First-principles data

rev-vdW-DF2 run on OBO adsorbed on the Rh(211) surface finished: shortest O-Rh distance (adsorbate O, surface Rh) = 2.04 Å, shortest B-Rh distance (adsorbate B, surface Rh) = 2.36 Å, maximum O-B bond length within the adsorbate = 1.39 Å